Computed values

In2 N1 Y6 (Fm-3m, cubic), (111)-oriented surface, film thickness 16.6 Å by r²SCAN => surface energy per unit area 1.05 J m⁻²
1T-titanium disulfide, Ba_Ti, 25% Ba-doped by HSE06+D3(BJ) => computed maximum gap around the Fermi energy 0.515 eV, computed HOMO-LUMO gap 0.515 eV [experiment: undoped TiS2 (C6, P-3m1): optical gap 0.7 eV (298 K, Ti1+xS2, x near 0)]